Task: estimate the r²SCAN result for monoclinic magnesium metaphosphate [C2/m, No. 12] (remark: doubtful).
Answer: mh* (harmonic average over directions) 1.891 m_0

Task: estimate the GGA-PBEsol result for Nb3Mo2Rh [Cmmm].
Answer: atomic volume 16.0 A^3/atom